Computed values

When Mg at the Σ = 5 (310)[001] symmetric tilt grain boundary in bcc Mo (substituting for Mo, 6.37 solute atoms per nm²) is calculated with PBEsol + Landauer transport (remark: the same calculation in r2SCAN missed its lab check on pure metals' clean boundaries; the solute changed the boundary's structure; may not be converged), the ΔRA relative to the clean boundary is 0.816 fΩ m², the area-specific resistance is 1.45 fΩ m², the mean electron reflection probability is 64.8 % and the G/A (Landauer) is 0.4457 ×10¹⁵ S/m².
We ran rev-vdW-DF2 on Al(CH3)F2 adsorbed on Ru(0001) (remark: this method missed its lab check on binding energies; some starts fell apart, so it may be short-lived) and found that its harmonic Gibbs free energy of adsorption at 10 Pa and 200 °C is -0.12 eV, its harmonic Gibbs free energy of adsorption at 10 Pa and 300 °C is 0.14 eV and its harmonic Gibbs free energy of adsorption at 10 Pa and 400 °C is 0.40 eV.
When the gas-phase reaction V(O)Et3 → V(O)Et2 + Et is calculated with r2SCAN-D4//PBE0-D3(BJ), the bond dissociation enthalpy (BDE) at 298 K is 200.4 kJ mol⁻¹.
We ran DFT (r2SCAN) on an interstitial Al in PSG, P/Si = 0.125 (charge 0, mean over cells' lowest sites) (remark: not checked against measurements; the glass is a bond-switching model; charge or spin leaves the guest in some cells) and found that its E<sub>sol</sub> (ref. bulk Al) is -1.54 eV and its solution energy relative to a free aluminum atom is -5.13 eV.